We ran GGA-PBE on m-hafnium dioxide and found that its relative energy (fluorite-type polymorph taken as zero) is -89.82 meV per atom.

We ran GGA-PBE on anatase-type ZrO2 (I41/amd) and found that its relative energy (fluorite-type polymorph taken as zero) is -58.58 meV per atom.